Calculations on oxygen-doped wurtzite Al₀.₇₅Sc₀.₂₅N (6.25% of the anion sites) with 2.08% compensating cation vacancies ((0001) film, biaxial strain ε = 0%, one Al₃₅Sc₁₂N₄₅O₃ quasirandom cell, lowest-lying unconstrained +P to −P path found, 48 f.u.) with DFT (LDA) (remark: not checked against measurements) yield a switching barrier of 71.4 meV per formula unit.
With DFT (LDA), we obtain for polar orthorhombic (Pca21) HfO₂ with La on 6.25% of the cation sites and compensating vacancies on 1.56% of the O sites (-3% biaxially strained (111) film, disorder represented by a single Hf₃₀La₂O₆₃ SQS, concerted polarization flip, polar and spacer layers exchanging roles) (remark: not checked against measurements) a switching barrier of 54.6 meV per formula unit, an energy of the reversed state relative to the start, with the dopants left in place of 35.6 meV per formula unit and a spontaneous polarization (half the charge switched along c) of 54.8 μC/cm².
With HSE06 on r2SCAN+rVV10 geometries, we obtain for polar orthorhombic (Pca21) HfO₂ with Be on 3.12% of the cation sites and compensating vacancies on 1.56% of the O sites ((111) film, biaxial strain ε = -2%, one Hf₃₁BeO₆₃ quasirandom cell, lowest-lying unconstrained +P to −P path found, 32 f.u.) (remark: not checked against measurements) a switching barrier of 36.4 meV per formula unit.
With HSE06 on r2SCAN+rVV10 geometries, we obtain for polar orthorhombic (Pca21) Hf0.5Zr0.5O2 with Al on 6.25% of the cation sites and Ta on 6.25% of the cation sites ((001) film at 0% biaxial strain, one quasi-random Hf14Zr14Al2Ta2O64 cell, uniform polarization reversal with oxygen crossing the cation planes, through Pbcm) (remark: not checked against measurements) a switching barrier of 181.7 meV per formula unit.
Calculations on polar orthorhombic (Pca21) ZrO2 with Ba on 3.12% of the cation sites and Mo on 3.12% of the cation sites (stress-free, one quasi-random Zr30BaMoO64 cell, uniform polarization reversal through the tetragonal structure) with DFT-PBEsol (remark: not checked against measurements) yield a switching barrier of 27.3 meV per formula unit, an energy of the reversed state relative to the start, with the dopants left in place of -12.1 meV per formula unit and a spontaneous polarization (half the charge switched along c) of 52.2 μC/cm².
Calculations on polar orthorhombic (Pca21) Hf₀.₅Zr₀.₅O₂ with Be on 3.12% of the cation sites and compensating vacancies on 1.56% of the O sites (0% biaxially strained (111) film, disorder represented by a single Zr₁₆Hf₁₅BeO₆₃ SQS, concerted polarization flip, polar and spacer layers exchanging roles) with DFT-r2SCAN (remark: not checked against measurements) yield a switching barrier of 51.2 meV per formula unit, an energy of the reversed state relative to the start, with the dopants left in place of 4.7 meV per formula unit and a spontaneous polarization (half the charge switched along c) of 45.5 μC/cm².
With HSE06 on r2SCAN+rVV10 geometries, we obtain for polar o-HfO₂ co-doped on the cation sublattice with La (6.25%) and P (6.25%) (zero stress, single Hf₂₈La₂P₂O₆₄ SQS, homogeneous polarization switching via the tetragonal phase) (remark: not checked against measurements; the polar phase is strongly distorted; the tetragonal structure is no minimum here, so the path may pass by others) a switching barrier of 48.8 meV per formula unit.
Calculations on polar orthorhombic (Pca21) Hf0.5Zr0.5O2 with Al on 3.12% of the cation sites, Sc on 3.12% of the cation sites and compensating vacancies on 1.56% of the O sites (stress-free, one quasi-random Hf15Zr15AlScO63 cell, uniform polarization reversal with oxygen crossing the cation planes, through Pbcm) with DFT-r2SCAN (remark: not checked against measurements) yield a switching barrier of 148.7 meV per formula unit, an energy of the reversed state relative to the start, with the dopants left in place of 0.2 meV per formula unit and a spontaneous polarization (half the charge switched along c) of 71.9 μC/cm².